DFT results

Y₂Pt₂In₃ [C2/m], neutral In-on-Pt antisite (InPt), 28-atom cell, from the pure elements / revTPSS (remark: doubtful: it includes the strain energy of another functional's geometry) / ΔE_f 1.58 eV
Al₆AsP₅ [R3] / r²SCAN / density 2.598 g/cm^3 / ⟨d_NN⟩ 2.374 Å / lattice constant a 6.729 Å / lattice constant c 19.16 Å / mean interatomic distance between aluminum and its 4 nearest neighbouring atoms 2.384 Å
Ta4GaTe2Se2S4 [Imm2] / r2SCAN+SOC / V/N 23.0 Å3/atom
Pt2CuAl [I4/mmm], (100) surface, 4.0 Å film / r2SCAN+SOC / average DOS within approximately ±0.2 eV of the Fermi level 0.391 states/eV per atom
Ag₃Cd₂BiO₆ [C2/m], S incorporated on the O sublattice (SO) (site 2 of 2), 1 in 18 / GGA-PBEsol (remark: doubtful: the average over energy may be far from the value at the Fermi level itself, and can even change the other way) / average DOS within approximately ±0.4 eV of the Fermi level 0.260 states/eV per atom
Ta₂Mo (11-20) [P-3m1], 9.1 Å film / DFT-LDA (remark: doubtful: it includes the strain energy of another functional's geometry) / surface formation energy 3.04 J/m^2
SnGe4C [I-4m2], (100) surface, 5.7 Å film, hydrogen-capped / DFT-LDA / average DOS within approximately ±0.2 eV of the Fermi level 0.053 states/eV per atom
Ba₂PoMnO₆ [Fm-3m] / HSE (remark: not the ground state; doubtful: it includes the strain energy of another functional's geometry) / formation energy from the elements -1.99 eV per atom